Calculated properties

Ir (Fm-3m), brittle cleavage on a (111) plane containing an interstitial hydrogen layer, 15.63 H per nm² or 1 per primitive cell of the plane, neutral cell, cut between atomic planes 2.22 Å apart, with H on the relaxed surface after cleaving by r2SCAN → Bader charge on H -0.03 e, nearest H–Ir separation 1.583 angstrom, height h_H above the highest host surface atom 1.58 angstrom
SiC (P6_3mc), interstitial H at the (4,2) single Shockley stacking fault on the (0001) plane, 6H polytype, Zhdanov numbers counted towards the Si face, charge +1 by r2SCAN → Bader charge of H at the lowest-energy site near the middle of the fault -0.03 e, shortest H–atom distance at the lowest site near the fault centre 1.112 angstrom